First-principles data

r²SCAN+rVV10 run on H2Te (P21/m) finished: theoretical band gap with spin-orbit coupling = 0.00 eV
DFT-r2SCAN run on Hf2WAu (P4/mmm) finished: theoretical band gap with spin-orbit coupling = 0.00 eV
DFT-r2SCAN run on monoclinic Ir2CoTe6 (#12) finished: theoretical band gap with spin-orbit coupling = 0.00 eV
DFT-r2SCAN run on TiAu (P4/mmm) finished: theoretical band gap with spin-orbit coupling = 0.00 eV
DFT-r2SCAN run on tetragonal Al5Rh2Hf (#139) finished: theoretical band gap with spin-orbit coupling = 0.00 eV
DFT-HSE06 run on cubic TlPd3H (#221) finished: theoretical band gap with spin-orbit coupling = 0.00 eV
r²SCAN+rVV10 run on Y6SbTe3S2 (C2/m) finished: theoretical band gap with spin-orbit coupling = 0.00 eV
DFT-r2SCAN run on orthorhombic Au2La4N (#64) finished: theoretical band gap with spin-orbit coupling = 0.00 eV
DFT-r2SCAN run on monoclinic Sn2Pt6B (#12) finished: theoretical band gap with spin-orbit coupling = 0.00 eV
DFT-r2SCAN run on orthorhombic ZnIr3RhB3 (#47) finished: theoretical band gap with spin-orbit coupling = 0.00 eV
DFT-r2SCAN run on Pt3Cu4Zn (Immm) finished: theoretical band gap with spin-orbit coupling = 0.00 eV
DFT-r2SCAN run on hexagonal La2Pd2GeBi (#187) finished: theoretical band gap with spin-orbit coupling = 0.00 eV